| compound | symmetry | system | functional | remark | defect formation energy [eV] |
|---|---|---|---|---|---|
| CsClF2 | Pnnm, orthorhombic | neutral F vacancy defect, 32-atom cell, chemical potentials of the pure elements | r²SCAN | - | 2.2 |
| NiAl2O4 | Imma, orthorhombic | neutral Al vacancy defect (6-fold site), 28-atom cell, chemical potentials of the pure elements | HSE06 | doubtful: it includes the strain energy of another functional's geometry | 12.0 |
| SrAlNbO5 | C2/c, monoclinic | neutral Al vacancy defect, 32-atom cell, chemical potentials of the pure elements | r²SCAN | - | 12.6 |
| Ba3LaAg4 | P4/mmm, tetragonal | neutral Ba-on-La antisite, 32-atom cell, chemical potentials of the pure elements | vdW-DF-cx | doubtful: it includes the strain energy of another functional's geometry | -0.1 |
| TiPt2SSe5 | P3m1 | neutral Pt vacancy (next to 6 Se), 36-atom cell, from the pure elements | MACE-MPA-0 (machine-learned potential) | doubtful: it includes the strain energy of another functional's geometry | 2.8 |
| Mn3TeO8 | C2/m, monoclinic | neutral O vacancy defect (site 2 of 3), 36-atom cell, chemical potentials of the pure elements | HSE06 | not the ground state; doubtful: it includes the strain energy of another functional's geometry | 3.0 |
| Ba2Ag3InAl4 | P-4m2 | neutral Al vacancy (site 3 of 3), 30-atom cell, from the pure elements | HSE06 | doubtful: it includes the strain energy of another functional's geometry | 0.5 |
| CdS | P1 | neutral Cd vacancy (site 3 of 6), 36-atom cell, Cd-rich | HSE06 | doubtful: it includes the strain energy of another functional's geometry | 5.3 |
| Ti2ZnAl | P4/mmm, tetragonal | neutral Al-on-Zn antisite, 32-atom cell, chemical potentials of the pure elements | TM | doubtful: it includes the strain energy of another functional's geometry | -0.4 |
| Zn6SeTe5 | Pm | neutral Zn vacancy (site 2 of 6), 24-atom cell, from the pure elements | PBEsol | - | 2.3 |
| Sr5Al5Sn | P-6m2 | neutral Sr vacancy (16-fold site), 44-atom cell, from the pure elements | PBEsol | - | 1.8 |
| Fe2PtAl3 | P4/mmm, tetragonal | neutral Fe vacancy defect, 24-atom cell, chemical potentials of the pure elements | LDA | doubtful: it includes the strain energy of another functional's geometry | 1.1 |
| Y2Rh3PdIn2 | P3m1, trigonal | neutral Pd-on-Rh antisite (next to 3 In, 1 Pd, 3 Rh and 4 Y), 32-atom cell, chemical potentials of the pure elements | r2SCAN+SOC | - | -0.5 |
| MgRh2Ni | I-4m2, tetragonal | neutral Mg-on-Rh antisite (site 1 of 2), 32-atom cell, chemical potentials of the pure elements | PBEsol | - | -0.3 |
| Sn3Si5CGe7 | Cm, monoclinic | neutral Ge vacancy defect (site 1 of 7), 48-atom cell, chemical potentials of the pure elements | HSE06 | doubtful: it includes the strain energy of another functional's geometry | 1.6 |
| PbCd5S3Se3 | Cm, monoclinic | neutral S vacancy defect (next to 2 Cd and 2 Pb), 36-atom cell, chemical potentials of the pure elements | MACE-MPA-0+D3(BJ) (machine-learned potential) | - | 1.7 |
| CdZn7S6Te2 | P3m1, trigonal | neutral Zn self-interstitial, 48-atom cell, chemical potentials of the pure elements | r2SCAN+rVV10+SOC | doubtful: it includes the strain energy of another functional's geometry | 2.3 |
| Zr3AlC | Cmcm, orthorhombic | neutral Al-on-Zr antisite (14-fold site), 30-atom cell, chemical potentials of the pure elements | r²SCAN | - | 1.6 |
| Nb6AlGa | Pm-3, cubic | neutral Al vacancy defect, 32-atom cell, chemical potentials of the pure elements | PET-MAD-S 1.6 (machine-learned potential) | - | 3.6 |
| Nb2W2S3Se5 | Pm | neutral S-on-Se antisite (site 5 of 5), 24-atom cell, from the pure elements | HSE06+D3(BJ) | doubtful: it includes the strain energy of another functional's geometry | -0.4 |
| InGa6AlP8 | P1, triclinic | neutral P vacancy defect (site 4 of 8), 32-atom cell, chemical potentials of the pure elements | HSE06 | doubtful: it includes the strain energy of another functional's geometry | 2.6 |
| Ru3Rh2CoAl6 | Immm, orthorhombic | neutral Co-on-Ru antisite (site 2 of 2), 24-atom cell, chemical potentials of the pure elements | SevenNet-l3i5 (machine-learned potential) | - | 0.2 |
| Hf2PdNiSi4 | Pm, monoclinic | neutral Pd-on-Si antisite (site 3 of 4), 32-atom cell, chemical potentials of the pure elements | r2SCAN+rVV10 | - | 0.3 |
| MgZn3S3Te | Pm, monoclinic | neutral Zn vacancy defect (site 2 of 3), 32-atom cell, chemical potentials of the pure elements | PET-OMat-S (machine-learned potential) | - | 2.8 |
| YbBi2O4Br | P4/mmm, tetragonal | neutral Br self-interstitial, 32-atom cell, chemical potentials of the pure elements | r2SCAN+rVV10 | doubtful: it includes the strain energy of another functional's geometry | 2.3 |
| BaSi2 | P6/mmm, hexagonal | neutral interstitial Zn, Ba-rich limit, 36-atom supercell | HSE06 | doubtful: it includes the strain energy of another functional's geometry | 2.6 |
| HfTiIr2Co2Zn2 | P-4m2, tetragonal | neutral Co vacancy defect, 32-atom cell, chemical potentials of the pure elements | r2SCAN+rVV10 | - | 1.1 |
| Cd4SSe3 | Amm2, orthorhombic | neutral Se self-interstitial, 32-atom cell, chemical potentials of the pure elements | LDA | doubtful: it includes the strain energy of another functional's geometry | 1.1 |
| Sr2HfPtO6 | C2/m, monoclinic | neutral O self-interstitial, 30-atom cell, chemical potentials of the pure elements | PBEsol | - | 1.3 |
| Nb3Mo | Fm-3m | neutral Nb vacancy (next to 8 Nb), 32-atom cell, Mo-rich | optB86b-vdW | doubtful: it includes the strain energy of another functional's geometry | 2.5 |
| ScRh2NiB | P4/mmm | neutral Rh vacancy, 30-atom cell, from the pure elements | PBEsol | - | 1.9 |
| Ba2Cd2Sb3 | C2/m, monoclinic | neutral Ba vacancy defect (10-fold site), 28-atom cell, chemical potentials of the pure elements | PBEsol | doubtful: it relaxed to a cell whose proportions differ from the given one's by over 8% | 4.1 |